Simulation summary

rev-vdW-DF2 gives Ni(MeCp)2 adsorbed on bare Cu(111) (coverage 1.14 per nm², intact) a shortest bond from adsorbate C to surface Cu of 2.45 Å.